[DFT-r2SCAN] CsCdP3O6 (space group R3): volume per atom = 17.5 A^3/atom
[DFT-r2SCAN] PdPt2Co (space group P4/mmm, tetragonal), spins up-down-up-down: largest local magnetic moment (spin contribution) = 2.162 Bohr magnetons
[DFT-r2SCAN] GaAl3Ir2Zr2 (space group Cm, monoclinic): density of states within about 0.2 eV of the Fermi energy = 0.437 states/eV per atom
[RPA@r2SCAN] Ag2S3 (space group R-3m, rhombohedral): formation enthalpy = 0.21 eV/atom
[DFT-PBEsol] Ag2NaRbSe2 (space group C2/m, monoclinic): incompressibility = 10 GPa
[MACE-MPA-0 (machine-learned potential)] YScAsSb (space group R3m, rhombohedral) (remark: without LO-TO splitting): top zone-centre optical mode = 226 cm⁻¹
[DFT-PBEsol] Zr2VN3 (space group Immm), +1% uniaxial strain along [100], other dimensions held: density of states within about 0.2 eV of the Fermi energy = 0.512 states/eV per atom, spin polarization near the Fermi level = 26.44 %, largest local magnetic moment (spin contribution) = 1.155 Bohr magnetons, strain-induced change in total energy = 1.474 meV atom⁻¹, uniaxial stress σ (positive in tension) = 4.388 GPa
[PET-OMat-S (machine-learned potential)] CuIn2Sb (space group Amm2, orthorhombic): arithmetic mean of the Voigt and Reuss shear moduli = 14.13 GPa, isotropic Young's modulus in the Voigt–Reuss–Hill (VRH) scheme = 38.42 GPa, Poisson's ratio (Hill) = 0.359, longitudinal sound speed in the polycrystalline material = 3.148 km s⁻¹, polycrystalline transverse sound velocity = 1.475 km s⁻¹, Debye temperature (elastic) = 165.8 K
[HSE06+D3] C18H10Cl2O2S2 (space group P-1, triclinic), at 3 GPa: longest O–X distance (X = first-shell neighbor) = 1.224 Å, relative change in volume ΔV/V0 = -14.82 %
[DFT-PBEsol] CdCaPH (space group P63mc, hexagonal), +1% biaxial strain in the (0001) plane: hole effective mass mh* harmonically averaged over directions = 0.590 m_0, strain-induced change in total energy = 1.321 meV atom⁻¹, average in-plane normal stress (+ tensile, − compressive) = 1.200 GPa
[DFT-PBEsol] Ag2ZnSiTe4 (space group I-4): second-order elastic constant C13 = 44.21 GPa, second-order elastic constant C33 = 63.62 GPa, second-order elastic constant C44 = 24.88 GPa, Poisson's ratio (Hill) = 0.341, longitudinal sound speed in the polycrystalline material = 3.590 km s⁻¹, polycrystalline transverse sound velocity = 1.763 km s⁻¹
[DFT-PBEsol] CaCdZn2O4 (space group P3m1): volume per atom = 14.2 A^3/atom
[DFT-r2SCAN] Pt5Rh3 (space group I-4m2, tetragonal): density of states within about 0.2 eV of the Fermi energy = 1.736 states/eV per atom
[DFT-PBEsol] Ga2InBSb4 (space group R3m, rhombohedral), at 4 GPa: density of states within about 0.2 eV of the Fermi energy = 0.110 states/eV per atom
[DFT-r2SCAN] Zn3HgSeTe3 (space group Amm2, orthorhombic): volume per atom = 28.7 A^3/atom
[MS2] Ru5CoNi2 (space group I4/mmm): calculated VBM–CBM gap = 0.00 eV
[rVV10] Sn2Te3 (space group R-3m, rhombohedral), +1.5% biaxial strain in the (0001) plane: volume per atom = 34.0 A^3/atom
[r2SCAN+D3(BJ)-ATM] Pd3Nb4 (space group P6/mmm, hexagonal): density of states within about 0.2 eV of the Fermi energy = 0.795 states/eV per atom
[DFT-PBEsol] VLiNa2H6 (space group Fm-3m, cubic): D_calc = 1.813 g/cm³, mean distance to the closest neighbouring atom = 1.952 Å, cell parameter a = 7.384 Å, average distance from the V site to its 6 nearest neighbors = 1.768 Å
[SOGGA11] ZrHf3S2Se6 (space group P3m1, trigonal), on the lattice of Hf3TiS2Se6: calculated minimum vertical band gap = 1.101 eV
[DFT-HSE06] Ga2F3 (space group C2/m, monoclinic): shortest F–X distance (X in the first shell) = 1.935 Å, longest F–X distance (X = first-shell neighbor) = 2.411 Å
[LDA (VWN)] LuLiO2 (space group I41/amd, tetragonal), +0.75% biaxial strain in the (110) plane: calculated minimum vertical band gap = 3.725 eV
[PBEsol+SOC] LiNi2Co (space group P4/mmm, tetragonal): density of states within about 0.2 eV of the Fermi energy = 0.796 states/eV per atom, largest local magnetic moment (spin contribution) = 1.579 Bohr magnetons, magnitude of the largest atomic orbital magnetic moment = 0.072 Bohr magnetons
[SCAN] Ru3Ir3W2 (space group P-3m1, trigonal): density of states within about 0.4 eV of the Fermi energy = 0.517 states/eV per atom